[PET-MAD-S 1.6 (machine-learned potential)] Al4GaN2As3 (R3m), (0001) biaxial strain, ε = -0.75%: volume = 17 Å³/atom
[PBEsol+U+SOC] EuAs2O4I (P4/mmm): magnetic moment = 0.7 μB/atom
[r²SCAN+SOC] Ti2FeCoAl8 (I4/mmm): density of states within about 0.4 eV of the Fermi level = 0.372 states/eV per atom, largest spin moment on one atom = 1.140 μB, largest orbital moment on one atom, in size = 0.017 μB
[r2SCAN] Hg3CdZn2O6 (P1): formation energy = -0.8 eV/atom
[LDA] AgMgP (P4/nmm): theoretical band gap = 0.0 eV
[HSE06] TiGe (P4/mmm): theoretical band gap = 0.0 eV
[vdW-DF-cx] Tl2Zn (I4/mcm), keeping the ZnIn2 lattice (remark: without LO-TO splitting): highest zone-center phonon = 158 cm-1
[r²SCAN+D3(BJ)-ATM] BaSrLa2Au8 (Immm): volume = 25 Å³/atom